TiB2 in P6/mmm, N trapped at a vacancy of Ti, N next to 2 B, including the vacancy's formation, N taken from NH3 with release of H2, removed Ti referred to the pure element / PBEsol on rescaled r2SCAN geometries (remark: not checked against measurements) / solution energy (without zero-point energy) 9.11 eV / solution energy (with zero-point energy from r2SCAN) 8.69 eV
alpha-Al2O3 in R-3c, carbon on the oxygen site complexed with zirconium on the aluminum site, charge 0, spin 1/2, about C1 symmetry, nucleus: Al with 5 O at 1.83 to 2.07 Å and 1 C at 1.94 Å, 1.94 Å from the atom with the most spin / DD-PBE0 on HSE06 geometries / quadrupole coupling eQVzz/h of ²⁷Al -12.0 MHz / net spin on the atom (in its Voronoi cell) 0.008 electrons